Sn₄GeSi₇ (space group Cm)
functional: DFT-PBEsol
atomic volume: 24.6 A^3/atom

Y₂C₃ (space group I-43d)
functional: DFT-PBEsol
length of lattice vector a: 8.147 Å
mass per unit volume: 5.254 g cm⁻³
mean NN distance: 1.796 Å
smallest first-neighbour distance of carbon: 1.339 Å
longest C–neighbour distance in the first coordination sphere: 1.339 Å
observed: a = 8.227 Å (body-centred cubic), density = 5.09 g/cm³ (Pu2C3 type, X-ray density; prepared at 70 kbar, 1300 C, X-ray diffraction)

Pb₃Si₃C₄Ge₂ (space group P3m1), under 20 GPa
functional: PET-OMAD-S (machine-learned potential)
atomic volume: 14.8 A^3/atom

galena (PbS) (space group Fm-3m)
functional: DFT-PBEsol
mass per unit volume: 7.763 g cm⁻³
mean NN distance: 2.947 Å
length of lattice vector a: 5.894 Å
average nearest-neighbor distance at the 6-coordinate Pb site: 2.947 Å
observed: density = 7.6 g/cm³ (rock salt, 300 K), a = 5.936 Å (cubic, 299 K)

FeHf₂NbO₈ (space group Cmm2)
functional: TPSS
remark: doubtful: it includes the strain energy of another functional's geometry
formation energy from the elements: -2.69 eV/atom

TaWMo2Se8 (space group P3m1), +2% biaxial strain in the (0001) plane, other dimensions held
functional: PBE+D3(BJ)
density of states within about 0.4 eV of the Fermi energy: 0.196 states/eV per atom
strain energy per atom: 10.58 meV/atom
average in-plane normal stress (+ tensile, − compressive): 4.153 GPa

InGaS₂ (space group P3m1)
functional: MACE-MPA-0+D3(BJ) (machine-learned potential)
elastic stiffness constant C44: 10.23 GPa
polycrystalline Poisson's ratio ν (Hill average): 0.231

GeBiGaTe₄ (space group I-4m2)
functional: DFT-PBE
mass per unit volume: 6.384 g cm⁻³
mean NN distance: 2.854 Å
length of lattice vector a: 6.129 Å
c: 11.93 Å
average nearest-neighbor distance at the 6-coordinate Ga site: 2.966 Å

LiAsO₃ (space group R-3c), +1.5% (0001) biaxial strain
functional: HSE06@PBE
theoretical energy gap: 4.22 eV

Pb₂ZrTiO₆ (space group P4mm)
functional: GW (G₀W₀@PBE)
theoretical Eg^dir: 3.580 eV

Ag₂NiSn (space group Pmm2)
functional: DFT-r2SCAN
density of states within about 0.2 eV of the Fermi energy: 0.452 states/eV per atom

TaSe2, sheet, -2% biaxial strain in its plane
functional: DFT-PBEsol
theoretical energy gap: 0.00 eV

cubic K₂SiF₆, ε_[111] = +1.5%, uniaxial
functional: DFT-r2SCAN
strain energy per atom: 0.317 meV/atom
uniaxial stress (tension positive): 0.474 GPa

MgGa2GeN4 (space group I-4), +1.5% biaxial strain in the (001) plane
functional: DFT-PBEsol
strain along the (001) plane normal: -1.679 %

CoNiSe2 (space group P-3m1), +1% biaxial strain in the (0001) plane
functional: DFT-PBE
atomic volume: 15.5 A^3/atom

Ca₂NI (space group R-3m), uniaxial [11-20] strain of -3%, laterally clamped
functional: HSE06@PBE
theoretical Eg^dir: 3.481 eV

CsCl-type MnPd, uniaxial [001] strain of +2%, laterally clamped
functional: LDA (VWN)
density of states within about 0.4 eV of the Fermi energy: 0.624 states/eV per atom
maximum site-projected spin moment: 3.726 μ_B
observed: unstrained MnPd (P4/mmm): ordered moment = 4.4 μB (for Mn, neutron diffraction)

Co₂Pd₅Cu₂₁ (space group P4/mmm)
functional: DFT-PBE
magnetic moment per atom: 0.10 μB per atom

Mg₂CdWO₆ (space group Imm2)
functional: DFT-r2SCAN
formation energy from the elements: -2.17 eV/atom

Ge3C (space group P3m1), -0.8% uniaxial strain along [11-20]
functional: DFT (LDA)
density of states within about 0.2 eV of the Fermi energy: 0.132 states/eV per atom

Si4CGe3 (space group Amm2)
functional: DFT (LDA)
formation energy from the elements: 0.26 eV/atom

Au₃Cd (space group Pm-3m), under 12 GPa
functional: DFT-PBE
length of lattice vector a: 4.098 Å
mass per unit volume: 16.96 g cm⁻³
mean NN distance: 2.898 Å
smallest first-neighbour distance of cadmium: 2.898 Å
longest Cd–neighbour distance in the first coordination sphere: 2.898 Å
volume change: -7.774 %

Co2Pt2GeSi3 (space group Pm)
functional: DFT-PBEsol
atomic volume: 13.4 A^3/atom

FeCoMnNi (space group Pmmm), -2% uniaxial strain along [100]
functional: DFT-PBE
density of states within about 0.2 eV of the Fermi energy: 1.341 states/eV per atom
average band velocity magnitude at EF: 2.609 10⁵ m/s
spin polarization ratio near the Fermi energy: 35.91 %
maximum site-projected spin moment: 1.636 μ_B

VAsCl (space group Amm2), -4.5% (100) biaxial strain
functional: PBE+D3(BJ)
magnetic moment per atom: 0.01 μB per atom

Li₂HgGeO₄ (space group C222₁)
functional: DFT-PBEsol
softest optical mode frequency at q = 0 (negative if unstable): 22.13 cm⁻¹

Fe2CoMnB2 (space group Fmm2)
functional: DFT (LDA)
density of states within about 0.2 eV of the Fermi energy: 0.985 states/eV per atom
spin polarization ratio near the Fermi energy: 33.96 %
maximum site-projected spin moment: 1.353 μ_B

Li₂NbOsO₆ (space group R3), -0.8% (0001) biaxial strain
functional: DFT-PBEsol
theoretical energy gap: 0.00 eV

ScGe2GaTe5 (space group P3m1)
functional: DFT (LDA)
density of states within about 0.2 eV of the Fermi energy: 0.370 states/eV per atom

VSiC₂ (space group P3m1), collinear AFM, moments changing sign from one (10-11) plane to the next
functional: DFT-PBE
theoretical energy gap: 0.00 eV

SnTe₂, 2D sheet
functional: DFT-r2SCAN
ionization potential (IP): 5.39 eV

RuNiAl₂ (space group Fm-3m)
functional: DFT-PBEsol
length of lattice vector a: 5.841 Å
mass per unit volume: 7.125 g cm⁻³
mean NN distance: 2.529 Å